K3Cu2Cl9 (P-3m1)
functional: r²SCAN
field gradient Vzz (Cu): 0.24 ×10²¹ V/m²
field gradient's asymmetry (Cu): 0.00
quadrupole coupling size (Cu): 1.29 MHz
highest NQR line (Cu): 0.647 MHz

Ba2MgBi3 (Pnma)
functional: r2SCAN+rVV10
field gradient Vzz (Mg): 0.58 ×10²¹ V/m²
field gradient's asymmetry (Mg): 0.75
quadrupole coupling size (Mg): 2.81 MHz
highest NQR line (Mg): 0.774 MHz

LaHfNi2Si2 (P-3m1)
functional: r²SCAN
field gradient Vzz (La): -9.03 ×10²¹ V/m²
field gradient's asymmetry (La): 0.00
quadrupole coupling size (La): 45.0 MHz
highest NQR line (La): 9.63 MHz
field gradient Vzz (Hf): 7.15 ×10²¹ V/m²
field gradient's asymmetry (Hf): 0.00

Mg2SiO4 (I-42d)
functional: r²SCAN
field gradient Vzz (O): 4.81 ×10²¹ V/m²
field gradient's asymmetry (O): 0.47
quadrupole coupling size (O): 2.98 MHz
highest NQR line (O): 0.858 MHz

Pd8AuIn2 (C2/m)
functional: r²SCAN
field gradient Vzz (In): -4.56 ×10²¹ V/m²
field gradient's asymmetry (In): 0.86
quadrupole coupling size (In): 85.2 MHz
highest NQR line (In): 13.3 MHz

Mg3Ta2O8 (Cmce)
functional: r²SCAN
field gradient Vzz (Ta): -9.72 ×10²¹ V/m²
field gradient's asymmetry (Ta): 0.12
quadrupole coupling size (Ta): 745 MHz
highest NQR line (Ta): 159 MHz

LaRuAl3 (P63/mmc)
functional: r²SCAN
field gradient Vzz (Ru): -2.93 ×10²¹ V/m²
field gradient's asymmetry (Ru): 0.00
quadrupole coupling size (Ru): 32.6 MHz
highest NQR line (Ru): 9.77 MHz

Zr2Ni2Bi (P4/mbm)
functional: r²SCAN
field gradient Vzz (Zr): -9.73 ×10²¹ V/m²
field gradient's asymmetry (Zr): 0.68
quadrupole coupling size (Zr): 41.4 MHz
highest NQR line (Zr): 11.5 MHz
field gradient Vzz (Ni): 3.05 ×10²¹ V/m²
field gradient's asymmetry (Ni): 0.60

Y2ScSn2 (P4/mbm)
functional: r²SCAN
field gradient Vzz (Y): 1.64 ×10²¹ V/m²
field gradient's asymmetry (Y): 0.44
field gradient Vzz (Sc): 2.37 ×10²¹ V/m²
field gradient's asymmetry (Sc): 0.00
quadrupole coupling size (Sc): 12.6 MHz
highest NQR line (Sc): 2.70 MHz

SrSn2P2 (R-3m)
functional: r2SCAN+rVV10
field gradient Vzz (P): -3.10 ×10²¹ V/m²
field gradient's asymmetry (P): 0.00

Fr4H2S (I-42d)
functional: r2SCAN+rVV10
field gradient Vzz (Fr): -15.9 ×10²¹ V/m²
field gradient's asymmetry (Fr): 0.37
field gradient Vzz (H): -0.045 ×10²¹ V/m²
field gradient's asymmetry (H): 0.40
quadrupole coupling size (H): 0.0031 MHz
highest NQR line (H): 0.0026 MHz

Ag2Hf(BO3)2 (C2/m)
functional: r²SCAN
field gradient Vzz (B): 2.71 ×10²¹ V/m²
field gradient's asymmetry (B): 0.08
quadrupole coupling size (B): 2.66 MHz
highest NQR line (B): 1.33 MHz

ZrNi5Al4 (P4/mmm)
functional: r²SCAN
field gradient Vzz (Zr): -9.10 ×10²¹ V/m²
field gradient's asymmetry (Zr): 0.00
quadrupole coupling size (Zr): 38.7 MHz
highest NQR line (Zr): 11.6 MHz

Rb3Na2UF9 (P-3m1)
functional: r2SCAN+U
field gradient Vzz (Na): -0.076 ×10²¹ V/m²
field gradient's asymmetry (Na): 0.00
quadrupole coupling size (Na): 0.192 MHz
highest NQR line (Na): 0.096 MHz

Y4Nb2Sn3C3 (C2/c)
functional: r²SCAN
field gradient Vzz (Nb): 7.14 ×10²¹ V/m²
field gradient's asymmetry (Nb): 0.46
quadrupole coupling size (Nb): 55.3 MHz
highest NQR line (Nb): 9.05 MHz

Ni3Au2In2 (R-3m)
functional: r²SCAN
field gradient Vzz (In): 12.1 ×10²¹ V/m²
field gradient's asymmetry (In): 0.00
quadrupole coupling size (In): 226 MHz
highest NQR line (In): 37.6 MHz